Calculated properties

antipolar orthorhombic HfO₂ (space group Pbca) in which lanthanum substitutes for 3.12% of the cations and hydrogen for 1.56% of the anions, relaxed lattice parameters and positions (zero stress), one Hf₃₁LaO₆₃H SQS, no configurational averaging
functional: r²SCAN
remark: not checked against measurements
shortest edge of the pseudocubic cell: 5.025 Å
middle edge of the pseudocubic cell: 5.081 Å
longest edge of the pseudocubic cell: 5.240 Å